First-principles data

Within r²SCAN ΔSCF, N on As's site next to S on As's site in zinc-blende GaAs in F-43m (charge +1, atom: S with 4 Ga at 2.46 to 2.62 Å, part of the defect) (remark: such values missed their lab check, which had only other elements; one k-point can split like atoms by about 0.3 eV) is found to have a S 2p core-level binding energy shift relative to substitutional S on the As site in charge state +1 of -0.12 eV, an initial-state component of the S 2p XPS chemical shift, referenced to sulfur substituting for arsenic in the +1 charge state of -0.10 eV and a final-state relaxation contribution to the S 2p BE shift (reference: S on the As sublattice at charge +1) of -0.02 eV. the reaction Si2Cl6* → 2 SiCl3* on Ni-terminated δ-Ni2Si(100) (axes b < a < c) precovered with 13.4 Si per nm² (1.05 nm² cell) was studied in optB88-vdW//rev-vdW-DF2 (remark: the same calculation in rev-vdW-DF2 missed its lab check on clean surfaces' barriers; a lower path, on which other bonds change too, may exist; only an estimate, as no saddle converged), where its activation barrier relative to the adsorbed reactant equals 0.76 eV and its energy of the activated complex relative to the reactant in the gas phase equals -0.01 eV.